LiAcHf2N4 in Cmcm by DFT (r2SCAN) -> principal EFG component Vzz at the Hf site -13.2 ×10²¹ V/m², EFG asymmetry parameter η at the Hf site 0.72, absolute value of the nuclear quadrupole coupling constant of hafnium 1072 MHz, highest ν_NQR(Hf) 217 MHz